The band of the rock of CH3 bonded to N (mixed with the antisymmetric deformation of CH3 bonded to N; the 2nd highest in wavenumber of 4 such; one mode per cell) at the reacting site after the step O-H* + SiMe2(NMe2)2 → O-SiMe(NMe2)2* + CH4 on α-cristobalite SiO2(101) with 4.9 single silanols per nm² (1.6 nm² cell) was studied in r2SCAN+rVV10 (remark: such values missed their lab check in r2SCAN+rVV10; the product may have lower forms), where its harmonic frequency ω equals 1288 cm⁻¹.
The band of the antisymmetric Ge-H stretch of GeH3 bonded to Ge (2 modes per cell) at the reacting site after the step Ge2H6(g) → Ge2H5* + H* (at the two atoms of one dimer (bare Si and bare Si)) on otherwise H-covered Si(001)-2×1 (2.4 nm² cell) was studied in r2SCAN+rVV10 (remark: the product may have lower forms), where its intensity-weighted mean harmonic frequency equals 2149 cm⁻¹, its 0→1 transition wavenumber (Morse oscillator estimate) equals 2072 cm⁻¹ and its harmonic freq. (deuterated, H → D) equals 1532 cm⁻¹.
The H-Sc pair (Hᵢ–Sc_Hf) in hafnium oxide (HfO₂) (#29) (charge 0, C1 symmetry, local vibrational mode: the 3rd highest of 3, a bend or wag of H across its bond to O) was studied in r2SCAN (remark: may lie within the host's longitudinal optical band), where its harmonic frequency ω equals 799 cm⁻¹.
The band of the bend of CH bonded to two C and Ru (mixed with the C-C stretch of CH bonded to two C and Ru; the highest in wavenumber of 7 such; 2 modes per cell) at the reacting site after the step RuCp2 → Ru(C5H5)* + C5H5* on (2×2)-O/Ru(0001), 0.25 ML in hcp hollow sites (1.0 nm² surface cell) was studied in rev-vdW-DF2 (remark: such values missed their lab check in r2SCAN+rVV10; another conformer than in r2SCAN+rVV10; the product may have lower forms), where its intensity-weighted mean harmonic frequency equals 1395 cm⁻¹.
The band of the less bonded N-H stretch of hydrogen-bonded NH2 bonded to Hf and Si (one mode per cell) at the reacting site before the step N-HfCl3* + NH3 → N-HfCl2(NH2)* + HCl (earlier: HfCl4 binds at N-H and loses Cl as HCl) on (0001) surface of β-Si₃N₄ bearing 6.0 NH₂ and 6.0 NH per square nanometer (1.5 nm² surface cell) was studied in rev-vdW-DF2 (remark: such values missed their lab check in r2SCAN+rVV10), where its harmonic frequency ω equals 3364 cm⁻¹.